Simulation summary

Calculations on Sr3Nb3Mo4S14F3 (P1) (compare: mixture) with DFT-LDA yield a volume in LDA of 18.71 Å³ per atom and a formation energy in LDA of -1.753 eV per atom.